crystal, system, theory, remark, log10(k_des/s⁻¹) at 200 °C, log10(k_des/s⁻¹) at 300 °C, log10(k_des/s⁻¹) at 400 °C
CpH* on Mo(321), -, detailed balance with unit sticking on RPBE//rev-vdW-DF2, the same calculation in rev-vdW-DF2 missed its lab check on binding energies, 2.8, 5.4, 7.2
CH₃NH₂ on Si-terminated h-MoSi₂(101̄1), -, detailed balance with unit sticking on optB88-vdW//rev-vdW-DF2, the same calculation in rev-vdW-DF2 missed its lab check on binding energies, 4.6, 6.7, 8.2
"1,3-cyclohexadiene adsorbed on Rh(211)", "chd: 1,3-cyclohexadiene", detailed balance with unit sticking on r2SCAN+rVV10//rev-vdW-DF2, the same calculation in rev-vdW-DF2 missed its lab check on binding energies; the slab's lower magnetic state isn't used, -17.1, -11.1, -6.8
BH₂OC(CH₃)(CHC(CH₃)(O)) adsorbed on the Ru (101̄5) facet, -, detailed balance with unit sticking on rev-vdW-DF2, this method missed its lab check on binding energies, -14.9, -8.9, -4.8
C₂H₂ adsorbed on the Si-terminated C54 TiSi₂(111) surface, -, detailed balance with unit sticking on RPBE//rev-vdW-DF2, the same calculation in rev-vdW-DF2 missed its lab check on binding energies, -1.8, 1.5, 3.8